## Mn3O2F6 (space group P-1)
HSE06 hybrid DFT results
calculated least direct gap: 1.64 eV

## triclinic KCsSiO3 (space group P-1)
HSE06 hybrid DFT results
calculated least direct gap: 5.75 eV
calculated band gap with spin-orbit coupling: 5.63 eV

## SrPb2GeTe4 (space group P2/m)
HSE06 hybrid DFT results
calculated least direct gap: 1.23 eV
calculated band gap with spin-orbit coupling: 0.34 eV
calculated least direct gap with spin-orbit coupling: 0.58 eV

## triclinic C10H12ClNO3S (space group P-1)
HSE06 hybrid DFT results
calculated least direct gap: 4.84 eV
calculated band gap with spin-orbit coupling: 4.80 eV

## cubic FeKCs2F6 (space group Fm-3m)
HSE06 hybrid DFT results
calculated least direct gap: 6.37 eV

## Rb2IF5 (space group P-1)
HSE06 hybrid DFT results
calculated least direct gap: 4.77 eV
calculated band gap with spin-orbit coupling: 4.69 eV
calculated least direct gap with spin-orbit coupling: 4.73 eV

## tetragonal PaHoN2Se (space group I4mm)
HSE06 hybrid DFT results
remark: 4f levels left out
calculated least direct gap: 2.66 eV
calculated band gap with spin-orbit coupling: 2.31 eV
calculated least direct gap with spin-orbit coupling: 2.40 eV

## orthorhombic Mg3K2SiP4 (space group C222)
HSE06 hybrid DFT results
calculated least direct gap: 2.45 eV
calculated band gap with spin-orbit coupling: 1.96 eV